r2SCAN+D3(BJ) run on ordered Ga0.625Al0.375Se in P3m1, substitutional cadmium on the aluminum site (site 2 of 3), 1 out of 12 finished: substitution energy = 1.31 eV
r²SCAN run on Cu2TlTe2 in I4/mmm, substitutional silver on the copper site, 1 out of 10 finished: substitution energy = 0.18 eV
GGA-PBE run on CdS in I-4m2, As substituting for S, under -0.5% of biaxial strain in the (001) plane, 1 in 16 finished: substitution energy = 2.28 eV
optB88-vdW run on ordered AlP0.75Sb0.25 in R3m, substitutional zinc on the aluminum site (site 4 of 4), 1 out of 16 (remark: doubtful: it includes the strain energy of another functional's geometry) finished: substitution energy = 0.90 eV
MACE-MPA-0+D3(BJ) (machine-learned potential) run on ordered W0.5Mo0.5SSe in P-6m2, substitutional arsenic on the sulfur site, 1 out of 8 finished: substitution energy = 1.73 eV
GGA-PBE run on tausonite (strontium titanium oxide), substitutional niobium on the titanium site, 1 out of 8 (remark: doubtful) finished: substitution energy = 1.01 eV
DFT-LDA run on pyrite-type nickel disulphide, substitutional chlorine on the sulfur site, 1 out of 16 (remark: doubtful: it includes the strain energy of another functional's geometry) finished: substitution energy = 0.35 eV
GGA-PBE run on rock-salt SnTe in Fm-3m, Cu substituting for Sn, 1 in 16 (remark: doubtful: the cells may differ in a second way, such as a distortion that only some of them made, so their differences needn't come from the stated change) finished: substitution energy = 0.47 eV